First-principles data

We ran r²SCAN ΔSCF on r²SCAN+rVV10 geometries on an O atom (bonded to C; accepting 3 H bonds from O) of intact adsorbed hexafluoroacetylacetone (enol) on hydroxylated h-La$_{2}$O$_{3}$(0001) with 10.0 OH nm⁻² (coverage 0.83 per nm²) (remark: its lab check passed, but had no case like this; one of several forms of this termination; the surface is metastable, as it has a lower form; the substrate's O line converged slowly; a bond of the surface opens; a little less sure, as it converged slowly) and found that its O 1s BE shift from the substrate signal is 2.60 eV and its final-state term of ΔE$_{B}$(O 1s) relative to the substrate peak is 1.30 eV.
When a defect pair of an O interstitial and Zr on the Si site (O$_{i}$–Zr$_{Si}$) in low quartz (SiO$_{2}$) (in its lowest form at each charge) is calculated with DFT-r2SCAN (remark: not checked against measurements), the relaxation volume of the defect with charge -1, electron chemical potential at the VBM is 32.6 Å³ and the relaxation volume for q = -1, E$_{F}$ at the CBM is 17.7 Å³.
When the reaction 48/5 Ti5Si3(s) + Ti(N(CH3)2)2Cl2(g) → 36/5 Ti5Si4(s) + TiCl2(s) + 6 TiH2(s) + 4 TiC(s) + 2 TiN(s) is calculated with RPBE//rev-vdW-DF2 (remark: this method missed its lab check, putting depositions too far uphill), the electronic energy change of the reaction, ΔE is -8.18 eV, the Gibbs free energy of reaction at 200 °C and 1 bar partial pressure of each gas is -6.87 eV, the Gibbs free energy of reaction at 300 °C and 1 bar partial pressure of each gas is -6.40 eV and the Gibbs free energy of reaction at 400 °C and 1 bar partial pressure of each gas is -5.92 eV.
We ran DFT-HSE06 on N on O's site in rhombohedral LaAlO3 [R-3c] (net spin 2 μB at charge +1 and 1 μB at charge 0) (remark: one charge is never the lowest (negative U); the spin is unsure; the carrier changes its orbital on the way; such barriers missed their lab check, and real ones can be far lower) and found that its Marcus activation energy for electron capture by the defect in charge state +1 is 2.48 eV, its classical activation energy for hole capture at charge 0, from the CC diagram is 0.03 eV and its ΔE$_{b}$ for h⁺ capture (Marcus), initial charge state 0 is 0.01 eV.
We ran HSE06 on r²SCAN geometries on an In atom (bonded to 5 O at 2.02 to 2.26 Å) in amorphous In-Ga-Zn oxide (In:Ga:Zn = 5:1:3) (defect-free, quenched sample 5) (remark: such values missed their lab check, which had only other elements; a learned potential made the glass) and found that its ¹¹⁵In quadrupolar coupling constant C_Q is -164 MHz.
We ran r²SCAN+rVV10 on Na-substituted wurtzite ZnO, 4.17% on cation sites, with 2.08% of O sites vacant to compensate (stress-free, one quasi-random Zn46Na2O47 cell, uniform polarization reversal through the layered hexagonal structure) (remark: this method missed its lab check; real films switch at far lower fields) and found that its E$_{c}$ (intrinsic, max. path slope, forward) is 15.4 MV/cm and its homogeneous-switching coercive field from the path's steepest slope, backward is 15.8 MV/cm.
We ran RPBE on r²SCAN+rVV10 geometries on a shorted capacitor of polar (Pca21) Hf0.5Zr0.5O2 (111) between Ru(0001) electrodes (6 cation planes thick, ordered alloy, hcp Ru strained to fit the film, abrupt single-domain model, polarization counted from cubic fluorite, polarized from bottom to top, with one added O atom just above cation plane 4 from the bottom (by its place in the cubic fluorite), one per 45 Å², neutral cell) (remark: not checked against measurements; the added atom left the layer that it was put in) and found that its formation energy of the added O, relative to O$_{2}$ at 0 K, uncorrected is -2.68 eV.
We ran DFT-HSE06 on a defect pair of Ti on the Zr site and F on the O site (Ti$_{Zr}$–F$_{O}$) in monoclinic ZrO$_{2}$ [P2$_{1}$/c, No. 14] (charge 0, spin 1/2, on the O site with 3 Zr at a mean 2.09 Å, about C1 symmetry, nucleus: Zr with 7 O at 2.07 to 2.26 Å, 3.41 Å from the atom with the most spin) (remark: hardly checked against measurements for such a metal; the isotropic part is numerically unsure by about 3 MHz; the isotropic part lacks core polarization) and found that its ⁹¹Zr isotropic hyperfine coupling constant is -3.85 MHz.
When an antiparallel bilayer of Bi2Te3 in AbCaB BaCbA stacking (sites lettered from the bottom, anions in capitals) is calculated with rev-vdW-DF2 (remark: not checked against measurements; sensitive to the choice of valence shells), the energy relative to AbCaB CbAcB stacking is 152.14 meV per unit cell and the vdW gap d$_{vdW}$ (atomic plane to atomic plane) is 3.885 Å.
We ran RPBE on rescaled rev-vdW-DF2 geometries on near-surface diffusion of atomic H into the Ru(0001) slab (the most weakly bound atom of an adsorbed layer of 15.7 H atoms/nm² (9 per cell), with the others left on the surface, from its most stable site up to 2.15 Å deep to that 2.15 to 4.3 Å deep) (remark: not checked against measurements; not the effective barrier, as the route passes a lower minimum that would trap the atom) and found that its energy of the saddle point relative to the starting site, without zero-point energy is 0.64 eV.
When the reaction O-H* + VO(OiPr)3 → O-VO(OiPr)2* + iPrOH (first ligand exchange) on hydroxylated α-Al$_{2}$O$_{3}$(0001) with 15.3 bridging OH/nm² (1.37 nm² cell) is calculated with transition-state theory on r²SCAN+rVV10 (remark: this method missed its lab check on barriers), the log10 of the rate constant in s⁻¹ from the adsorbed state at 100 °C is -0.5, the log10 of the rate constant in s⁻¹ from the adsorbed state at 200 °C is 2.2, the log10 of the rate constant in s⁻¹ from the adsorbed state at 300 °C is 3.9 and the log10 of the rate constant in s⁻¹ from the adsorbed state at 400 °C is 5.2.
We ran r²SCAN ΔSCF on an O atom (bonded to 1 H at 0.98 Å, 1 Ti at 2.18 Å and 2 Zr at 2.32 to 2.50 Å; bonded to the added H; 2.0 Å into the amorphous ZrO2 from the electrode's outer plane) at interstitial H (2.0 Å into the amorphous ZrO2 from the electrode's outer plane) in a stack of amorphous ZrO2 between TiN(001) electrodes with 5.2 more O per nm² (remark: atoms' shifts narrowly missed their lab check; one small model of the interface) and found that its O 1s core-level shift relative to the same atom in the defect-free structure is 1.87 eV.
When rock salt AlN with Ga on 8.33% of the cation sites and Lu on 8.33% of the cation sites (stress-free, one quasi-random Al40Ga4Lu4N48 cell) is calculated with r²SCAN+rVV10 (remark: not checked against measurements), the lattice constant a is 4.128 Å.
When an O atom (bonded to 1 In, 1 Ga and 2 Zn; to 1 In, 1 Ga and 1 Zn without the defect; 3.64 Å from the defect) at an O vacancy (charge 0; the missing O was bonded to 2 In, 1 Ga and 1 Zn; nearest metals Zn at 1.7 Å, In at 2.1 Å, In at 2.1 Å, Ga at 2.5 Å and In at 3.3 Å) in amorphous InGaZnO_x (In/Ga/Zn molar ratio 1/2/1) is calculated with DFT-r2SCAN (remark: such values missed their lab check; a learned potential made the glass), the ¹⁷O quadrupole coupling constant (C_Q) is 1.92 MHz and the quadrupole asymmetry parameter η is 0.52.
We ran harmonic transition-state theory on rev-vdW-DF2 on the reaction HCl* → Cl* + H* on Si-terminated Mo3Si(110) precovered with 8.9 C per nm² (1.35 nm² cell) (remark: this method missed its lab check on clean surfaces' barriers; the surface itself rearranges; may include a further rebuilding of the surface; any barrier to entering the layer is left out) and found that its base-10 logarithm of the reaction probability per incident gas molecule at 300 °C, if not blocked by the layer is -0.7.
When an ordered monolayer of the carboxylic acid C5H10O2 (R-COOH → RCOO* + ½ H2, R = butyl) on clean Ir(111) single-crystal surface (3.93 molecules per nm², 1 per cell) is calculated with optB88-vdW on rev-vdW-DF2 geometries (remark: not checked against measurements; a thicker slab probably binds a little more strongly), the ΔE$_{rxn}$ per molecule (vs uncoated surface + gas, negative if favourable) is -1.22 eV.
We ran LAK ΔSCF on r²SCAN geometries on the O atom (of those within 4 Å) whose 1s level changes most at an O vacancy (charge +2) in amorphous In2O3 (remark: not checked against measurements; a learned potential made the glass; some sites aren't minima in HSE06; some sites include a lasting rearrangement of the glass) and found that its site-to-site variation (1σ) in the O 1s core-level shift across 29 sites is 0.39 eV.
When MoH2Cp2* → MoH2(Cp)* + (Cp)* on Mo(110) at an O precoverage of 11.4 nm⁻² (1.75 nm² cell) is calculated with harmonic transition-state theory on optB88-vdW//rev-vdW-DF2 (remark: the same calculation in rev-vdW-DF2 missed its lab check on clean surfaces' barriers; the layer has a lower arrangement that the search missed; the barrier may be far too high, as the path may not begin at the reactant's lowest pose; the saddle has no imaginary mode on a rigid slab; the layer rearranges into a higher form than its reference, and a lower one may exist; may be too fast, as any rise to the separated fragments isn't counted), the base-10 logarithm of the reaction probability per incident gas molecule at 300 °C, if not blocked by the layer is 0.0.
When initially clean amorphous InGaZnO$_{4}$ with 6.0 O atoms per nm² each replaced by 2 Cl (1.16 nm² cell) is calculated with r²SCAN+rVV10 (remark: a rebuilt layer, which a real surface needn't reach; one patch of a glass that a learned potential made), the mean Bader charge on the unmodified surface, lifted Ga bonded to 4 added Cl is 1.89 e and the mean Bader charge of lifted surface Ga bonded to 4 Cl from the added atoms, after modification is 1.65 e.
We ran DFT-r2SCAN on Re on the W site (Re$_{W}$) in WC [P$\bar{6}$m2, No. 187] (rich limits set by the pure elements or spontaneous vacancies, ignoring other compounds) (remark: not checked against measurements) and found that its solution energy of Re under W-rich conditions, relative to bulk Re is 0.07 eV and its solution energy of Re under C-rich conditions, relative to bulk Re is -0.39 eV.
When dissociation of surface-bound cyclo[CH$_{2}$CH$_{2}$CH$_{2}$CHCH] into cyclo[CH$_{2}$CH$_{2}$CHCHCH]* and H* on Ni$_{2}$Al$_{3}$(10$\bar{1}$1) terminated by Al is calculated with optB88-vdW//rev-vdW-DF2 (remark: not checked against measurements), the reaction energy for separately adsorbed reactants and products is -0.07 eV.
We ran r²SCAN+rVV10 on atomic N adsorbed on GaN(0001), with three Cl for every four top Ga atoms (coverage 0.95 per nm², reacted: NCl (with Cl from the surface, on Ga)) (remark: not checked against measurements; the slab has an unscreened polarization field; other products may be lower) and found that its reaction energy for chemisorption from the gas, with reaction at the surface (negative = exothermic) is -1.76 eV.
We ran LAK on r²SCAN geometries on a Zn atom (neighbours O at 1.95, 1.98, 1.98 and 1.98 Å; nearest metal Zn at 2.96 Å; 3.92 Å from the defect) at an O vacancy (charge +1; the missing O was bonded to 2 Ga and 1 Zn; nearest metals Ga at 1.7 Å, Ga at 1.8 Å, Zn at 2.1 Å, Zn at 3.1 Å and Ga at 3.3 Å) in gallium zinc oxide (amorphous, 2 Ga per 1 Zn) (remark: a learned potential made the glass; this form is never the stable one in HSE06) and found that its l = 0 component of the spin population in the atom's PAW augmentation sphere is 0.004 electrons, its p component of the local spin magnetization in the PAW sphere is 0.004 electrons and its l = 2 spin population in the atom's PAW augmentation sphere is 0.002 electrons.
When the reaction Zr* + 4 F* + 2 Hacac(g) → Zr vacancy + ZrF2(acac)2(g) + 2 HF(g) at a top Zr atom (originally bonded to 6 F; already out on the surface, 6.4 Å from its lattice site) on fluorinated monoclinic ZrO2(-111), with 18.0 F per nm² (in a rebuilt form of the surface, 1.33 nm² cell) is calculated with ωB97M-V//r²SCAN+rVV10 (remark: r2SCAN+rVV10 missed its lab check on which materials etch; the last uptake includes an O atom's return to its site; the surface has many rebuilt forms, and lower ones may exist; the surface is metastable, as it has a lower form), the ΔE$_{rxn}$ per atom removed (overall reaction) is 1.93 eV.